Computed values

optB88-vdW gives TlCaN in P4/nmm, No. 129 an average volume per atom of 19.9 Å^3/atom.